Simulation summary

Crystal & Space group & System & Functional & Remark & Result \\
\hline
cubic diamond (carbon) & - & gold on a lattice site ($\mathrm{Au_{C}}$), charge -1, spin 1, about C3v symmetry, nucleus: Au with 6 C at 1.89 to 2.54 Å, part of the defect and with the most spin & DD-PBE0 on HSE06 geometries & - & N↑ − N↓ in the atom's Voronoi cell 0.477 electrons \\
non-crystalline Ga-Zn oxide of metal composition Ga:Zn = 1:5 & - & Zn atom (bonded to 4 O at 1.94 to 2.06 Å) (the higher in coupling of 2 such), quenched structure 4, no defects & HSE06 on r2SCAN geometries & such values missed their lab check; a learned potential made the glass; the sign means little, as η is near 1 & C_Q(⁶⁷Zn) -17.6 MHz \\
BN & F-43m & Mn on B's site, net spin 2 μB at charge +2 and 1 μB at charge +1 & HSE & - & total mass-weighted distortion ΔQ (+2/+1) 0.38 amu^½ Å; maximum ionic displacement between the +2 and +1 charge states 0.03 Å \\
decomposition of SiI$_{3}$OCH(CH$_{3}$)$_{2}$* into CH$_{3}$CH(CH$_{3}$)O* + SiI$_{3}$* on the Si-terminated (021) facet of TiSi$_{2}$ in the C49 structure (cell axes a < c < b) & - & - & harmonic transition-state theory on RPBE//rev-vdW-DF2 & only an estimate, as no saddle converged; further bonds break past the saddle; the reactant is unbound in this method, so this means little & log10 k$_{f}$(200 °C) in s⁻¹ 5.5; log10 k$_{f}$(300 °C) in s⁻¹ 6.6; log10 k$_{f}$(400 °C) in s⁻¹ 7.3 \\
nickel monosilicide & No. 62 & suspended 2.04 nm diameter [010]-oriented nanowire, 92 atoms per unit cell, composition Ni$_{46}$Si$_{46}$ & r²SCAN & - & broken-bond fraction of the ideal bulk-truncated structure (bulk bonds ≤ 2.72 Å) 12 %; fraction of undercoordinated atoms in the ideal bulk-cut structure 35 % \\
wurtzite aluminum nitride & - & gold replacing aluminum ($\mathrm{Au_{Al}}$), spin-polarized, total moment 3 μB at charge state +1 and 2 μB at charge state 0 & DD-r2SCAN & such barriers missed their lab check, and real ones can be far lower & classical thermal barrier for hole capture from the 1D configuration-coordinate model, starting charge state 0 0.56 eV; Marcus barrier for valence-band hole capture by the 0 charge state 0.56 eV \\
freestanding ZrO$_{2}$ membrane with (001) faces and 6 cation layers, derived from the polar oIII polymorph (Pca2_1) & - & P ∥ c, 1×2 supercell of area 53 Å², 2 OH⁻/H⁺ adsorbate pairs on the +/− polar faces, 2 Lu on Zr sites plus 1 V_O, dopants in the first cation layer at the + face & LDA on r2SCAN+rVV10 geometries & not checked against measurements & ΔE$_{sol}$ for host + bixbyite Lu$_{2}$O$_{3}$ → Lu-doped host + monoclinic ZrO$_{2}$ -0.015 eV per Lu \\
reaction Ir(Me-amd)(CO)$_{2}$* → Ir(CH$_{3}$NC(CH$_{3}$)NCH$_{2}$)(CO)$_{2}$* + H* on Ir(111) precovered with 23.6 B per nm² & - & 1.61 nm² cell, Me-amd: N,N'-dimethylacetamidinate & optB88-vdW//rev-vdW-DF2 & this method puts whole depositions too far uphill; the surface itself rearranges; the layer rearranges into a higher form than its reference, and a lower one may exist; the search may have missed a lower arrangement of the layer & energy of reaction with all species adsorbed separately -2.29 eV \\
Cu3Sn & Pmmn & D0a structure, axes b < c < a, in shear on (010) along [001], other stresses relaxed & r²SCAN & - & τ$_{true}$ at shear strain γ = 13.1% 4.66 GPa; τ$_{true}$ at shear strain γ = 14% 4.42 GPa \\
otherwise clean GaP(001)-2×4 with mixed dimers & - & reaction H2(g) + Cl* → H* + HCl(g) (exchange with a surface group; the molecule's H atom bonds to the surface group's Cl atom, and the rest of the molecule stays on the surface) at a surface Ga atom, a neighbouring P bears H, 2.36 nm² cell & transition-state theory on r2SCAN+rVV10 & not checked against measurements & log10 of the number of barrier crossings per second per free site from the gas at 1 Torr and 400 °C -5.1; log10 of the number of barrier crossings per second per free site from the gas at 1 Torr and 550 °C -3.5; log10 of the number of barrier crossings per second per free site from the gas at 1 Torr and 700 °C -2.5 \\
reaction Al(N(CH3)2)(EtCp)* → Al(N(CH3)2)* + (EtCp)* on Al-terminated NiAl(100) & - & - & r2SCAN+rVV10//rev-vdW-DF2 & the same calculation in rev-vdW-DF2 missed its lab check; an adsorbate's ring lies on the surface, and has nearly left its metal; the barrier may be far too high, as the top wasn't joined to the reactant; no saddle, as the path falls straight to the products & energy of the highest point on the proposed path relative to the adsorbed reactant 0.80 eV \\
H_i defect in amorphous In-Ga-Sn-Zn oxide (In:Ga:Sn:Zn = 2:1:1:2) & - & average over samples & HSE06 + transition-state theory with r2SCAN prefactors & a learned potential made the glass; the activation energy is too high, to judge by measurements on In-Ga-Zn oxides & activation energy E$_{a}$ for diffusion of the defect with charge +1 between 100 and 400 °C 1.30 eV \\
Sr/Zr co-doped BaTiO$_{3}$ perovskite (4 Sr replacing Ba and 4 Zr replacing Ti per 8 f.u.) & - & one quasirandom arrangement, vanishing stress tensor, sp. gr. P1 & HSE06 on r2SCAN+rVV10 geometries & not checked against measurements & calculated electronic band gap 4.2 eV \\
pre-reactive complex for the protonolysis reaction TaF$_{5}$ + CH$_{3}$SH → Ta(CH$_{3}$S)F$_{4}$ + HF in the gas phase & - & in the singlet electronic state & ωB97X-D3(BJ) & - & S − S(separated reactants) at 298 K and 1 bar -150.4 J/(mol K); Hirshfeld charge of the first reactant fragment -0.30 e \\
orthorhombic antipolar Hf$_{0.5}$Zr$_{0.5}$O$_{2}$ (space group No. 61, Pbca) containing barium on 3.12% of its cation sites and charge-balancing oxygen vacancies on 1.56% of its O sites & - & Zr$_{16}$Hf$_{15}$BaO$_{63}$ SQS supercell, one configuration, matched to the polar phase's (001) plane at +1% biaxial strain, own lowest-energy orientation & HSE06 on r2SCAN+rVV10 geometries & not checked against measurements & ΔE$_{HOMO}$ relative to the polar Pca2_1 film, aligned at the anions -0.07 eV; CBM relative to the polar Pca21 film's CBM, anion-aligned 0.11 eV \\
cubic strontium titanate & No. 221 & iridium replacing titanium ($\mathrm{Ir_{Ti}}$) & HSE & - & nearest-neighbor Ir-O distance (charge state +3) 1.86 Å; iridium displacement from the lattice site in the +3 charge state 0.00 Å; nearest-neighbor Ir-O distance (charge state +2) 1.90 Å; iridium displacement from the lattice site in the +2 charge state 0.00 Å; nearest-neighbor Ir-O distance (charge state +1) 1.89 Å; iridium displacement from the lattice site in the +1 charge state 0.00 Å \\